Formula, Space group, Method, Result
AcH(CN2), #11, r²SCAN, distance to the next valence band 0.00 eV
Au4AgPd5, #123, r²SCAN, states at the Fermi level 0.46 per eV per atom